Calculated properties

compound	space group	theory	remark	mixing energy relative to Sb and As in the Imma structure [meV/atom]
Sb7As	Fmm2	revTPSS	doubtful: it includes the strain energy of another functional's geometry	7.505
orthorhombic SbAs	Imm2	RPA@r2SCAN	-	-6.355